| Crystal | Symmetry | Method | Remark | E_form [eV/atom] |
|---|---|---|---|---|
| InMgBi | P4/nmm, No. 129 | DFT (PBEsol) | - | -0.12 |
| In2AlNAs2 | I-4m2, No. 119 | DFT (PBEsol) | - | -0.09 |
| RuB2 | Fddd | optB88-vdW | doubtful: it includes the strain energy of another functional's geometry | -0.12 |
| AgCu2Al | P-6m2, No. 187 | PET-OMat-S (machine-learned potential) | - | 0.17 |
| InAlNSb | R3m, No. 160 | r2SCAN meta-GGA | - | -0.09 |
| NaHgF2 | R-3m | r2SCAN meta-GGA | - | -1.94 |
| Ba2BiTaO6 | R-3 | MACE-MPA-0 (machine-learned potential) | - | -2.70 |
| Hg2ZnSe3 | P3m1 | SevenNet-0 (machine-learned potential) | - | -0.36 |
| MgCaO2 | R-3m, No. 166 | PW91 | doubtful: it includes the strain energy of another functional's geometry | -2.79 |
| CdAlInSe4 | I-4 | DFT (PBEsol) | - | -0.65 |
| NbTaVC2 | R3m, No. 160 | DFT (PBE) | doubtful: it includes the strain energy of another functional's geometry | -0.54 |
| Ge5C3 | P-43m, No. 215 | r2SCAN meta-GGA | - | 0.58 |
| half-Heusler ZrCoSb | - | AM05 | - | -0.79 |
| NbWMo2 | Fm-3m | DFT-LDA | - | -0.11 |
| Hf3MoN4 | P-6m2 | DFT (PBE) | - | -1.26 |
| YMg2B6 | R-3m | DFT (PBEsol) | - | -0.28 |
| Al3PAs2 | P3m1, No. 156 | DFT-LDA | doubtful: it includes the strain energy of another functional's geometry | -0.50 |
| InGa3P4 | P-4m2, No. 115 | rSCAN | doubtful: it includes the strain energy of another functional's geometry | -0.46 |
| RuCu2Al | Fm-3m, No. 225 | DFT (PBEsol) | - | -0.02 |
| W3Nb | Pm-3m, No. 221 | DFT-LDA | - | 0.50 |
| W2Ag | P-3m1, No. 164 | PET-OMat-S (machine-learned potential) | - | 0.56 |
| L21 TiRu2Al | - | DFT (PBEsol) | - | -0.74 |
| TaRuRhAl | P4mm | rSCAN | doubtful: it includes the strain energy of another functional's geometry | -0.71 |
| MgAu2 | Fd-3m | MACE-MPA-0 (machine-learned potential) | - | -0.29 |